DFT results

atomic Cu adsorbed on Al-terminated θ-CuAl2(001) precovered with 6.8 I per nm², 1.46 nm² cell | rev-vdW-DF2 (remark: the surface itself rearranges; an adsorbed atom has sunk below the surface; an adsorbed state may be short-lived) | shortest bond from adsorbate Cu to surface Al: 2.35 Å | shortest bond from adsorbate Cu to surface Cu: 2.69 Å